Simulation summary

formula, space group, method, remark, bulk modulus [GPa]
LaSbO₄ (lanthanum orthoantimonate), "C2/c, No. 15", PET-OMat-S+D3(BJ) (machine-learned potential), doubtful, 115